When O interstitial in an amorphous HfO2 stack between TiN(001) electrodes with 5.2 nm⁻² excess O (distance to the outermost electrode plane 1.8 Å, interface 2, sheet density 8.6×10¹³ cm⁻²) is calculated with PBEsol (remark: one site in one model; the defect moves or rebonds away from this site; includes a wider rearrangement of the stack; not checked against measurements), the ΔEf at the gate-electrode Fermi level, O2 molecules as reference is -1.44 eV.